First-principles data

compound, symmetry, system, functional, remark, result
full-Heusler ScPd2Sn(110) slab, -, 4.6 Å film, r2SCAN+SOC, -, workfunction 3.84 eV
In3AlGa2P6, #8, -, PBEsol, -, enthalpy of formation -0.32 eV atom⁻¹
PtNiZn3(001) slab, #15, 6.4 Å film, r2SCAN, -, surface formation energy 1.34 J m-2
FeMnCo2Ni8, #162, -, HSE06, -, net magnetic moment μ 1.47 μB per atom
ZrTiFe4Zn40, #216, -, HSE06, -, atomic volume 14.4 Å³ per atom
Y2C2Se, #2, "O(C) center (site 2 of 2), 1 in 12", MACE-MPA-0 (machine-learned potential), -, substitutional energy -2.64 eV
InGa4As4Sb(100) slab, #44, 4.1 Å film, HSE06, -, computed band gap 1.64 eV
Pd5Au7, -, "film, in (100) orientation,, about 13 Å thick ({10-12} on the underlying hexagonal axes), with Cd for the outermost Au", r2SCAN, -, workfunction 4.79 eV
MoRu4Ni3, Pmm2, -, PBEsol, -, computed band gap 0.00 eV
WMo2Cr, #99, -, r2SCAN, -, density of states within about 0.4 eV of the Fermi energy 0.573 states/eV per atom
Zr2AgAl2, P4/mbm, "(100) surface, 13.2 Å film", vdW-DF3-opt2, doubtful: it includes the strain energy of another functional's geometry, surface formation energy 1.98 J m-2
InGa6As6Sb, #8, "neutral As(Ga) center (site 6 of 6), 42-atom cell, from the pure elements", PBEsol, -, defect formation energy 1.79 eV